{"compound": "amorphous VN", "system": "begun with parallel moments", "method": "DFT-PBEsol", "remark": "a learned potential made the glass", "net magnetic moment [μB/atom]": 0}